Calculated properties

| Compound | Space group | Method | Result |
|---|---|---|---|
| Ni5Sb2Sr | Immm | r2SCAN meta-GGA | CIELAB lightness L* 76; a* value 4; b* (CIELAB color) 10; chroma (C*_ab) 11 |
| orthorhombic lithium hexafluorovanadate(III) | - | r2SCAN+U | CBM effective mass 41.00 m_e |
| La2MgTe4 | I-42d | r2SCAN+rVV10 | computed direct band gap with SOC 1.08 eV |
| Hf2FePdCu2Al2 | P-4m2 | r2SCAN meta-GGA | density of states at the Fermi level with spin-orbit coupling 0.49 per eV per atom |
| F3Xe | P21/c | r2SCAN+rVV10 | CBM effective mass 2.40 m_e |
| Cu2In5Sr | Immm | r2SCAN meta-GGA | spectral extent of optical hyperbolicity 0.00 eV; average imaginary part of the interband relative permittivity (800–2500 nm) 49 |
| HfSiAs | P4/nmm | r2SCAN meta-GGA | electric field gradient V_zz at Hf 2.84 ×10²¹ V/m²; EFG asymmetry (Hf) 0.00; Hf NQCC (absolute value) 232 MHz; highest Hf NQR frequency 49.6 MHz; electric field gradient V_zz at Si -5.32 ×10²¹ V/m²; EFG asymmetry (Si) 0.00 |
| Se2Te | P1 | r2SCAN+rVV10 | average Te Bader charge 0.21 e; average Se Bader charge -0.11 e |
| Sc3RhZn3Ge2 | P-62m | r2SCAN meta-GGA | electric field gradient V_zz at Sc 1.17 ×10²¹ V/m²; EFG asymmetry (Sc) 0.09; Sc NQCC (absolute value) 6.22 MHz; highest Sc NQR frequency 1.33 MHz; electric field gradient V_zz at Rh 1.41 ×10²¹ V/m²; EFG asymmetry (Rh) 0.00 |
| CeCl6In2Rb | R3 | r2SCAN+U shifted to the HSE06 gap | refractive index for 589 nm light polarised normal to the c axis 1.72; RI at 589 nm (along c) 1.71 |
| barium pyroborate | P21/c | r2SCAN meta-GGA | formation energy -2.97 eV/atom |
| MgO6V3 | P1 | r2SCAN+U shifted to the HSE06 gap | n(0) 2.43; high-frequency dielectric constant 5.91; refractive index at a wavelength of 589 nm 2.95; birefringence Δn at long wavelengths 0.543; birefringence at 589 nm 1.000; absorption threshold for vertical transitions at α = 1 μm⁻¹ 1.96 eV |
| C5Ca2Ni3Sr2 | C2/m | r2SCAN meta-GGA | Ca NQCC (absolute value) 2.87 MHz; highest Ca NQR frequency 0.606 MHz |
| AuCoGe2 | R-3m | r2SCAN meta-GGA | small-sphere absorption in water over the 400–700 nm range 11 μm²/μm³; small-sphere absorption in water over the 700–1350 nm range 4.8 μm²/μm³ |
| Cu2Ga3Sr | P6/mmm | r2SCAN meta-GGA | free-carrier plasma energy without interband screening 6.13 eV; lowest plasmon energy 13.35 eV; LSPR quality factor −ε′/ε″ (λ = 633 nm) 0.80; opaque-surface solar absorptance α_sol 33 %; daylight transmission at 10 nm thickness 28 %; spectral extent of optical hyperbolicity 0.00 eV |
| Sr3Al4Ge2 | P-62m | r2SCAN meta-GGA | plasma frequency 3.46 eV; r.m.s. Fermi speed 5.51 ×10⁵ m/s; resistivity–mean free path product (ρλ) 24.3 ×10⁻¹⁶ Ω m²; smallest principal plasma frequency 2.99 eV; Drude plasma energy (maximum over directions) 4.25 eV; ρ_0λ along the best axis 16.4 ×10⁻¹⁶ Ω m² |